Computed values

According to HSEsol, trigonal Mg3HgO4 in P3m1 has a theoretical band gap of 1.4 eV.
At the HSE06 hybrid DFT level, MgHgS2 in R-3m (at 4 GPa) shows a change in cell volume of -7.976 %.
At the HISS level, rhombohedral Hf2WAl3 in R-3m (+3% uniaxial strain parallel to [0001]) shows a theoretical band gap of 0.0 eV.
At the HSE06+D3(BJ) level, TeAsBr in P3m1 shows a lowest optical phonon frequency at Γ (imaginary shown as negative) of 80.57 cm-1.
At the r2SCAN meta-GGA level, tetragonal Ti5Cu3 in P-4m2 shows an enthalpy of formation of 0.0 eV per atom.
According to SCAN, tetragonal SrCaO2 in P4/mmm (external pressure of 6 GPa) has a theoretical band gap of 3.8 eV.
At the HSE12s level, tetragonal ScNi2Si2 in I4/mmm shows a theoretical band gap of 0.0 eV.
According to DFT (PBEsol), tetragonal SnHg2MgTe4 in I-4 has a lowest optical phonon frequency at Γ (imaginary shown as negative) of 17.83 cm-1.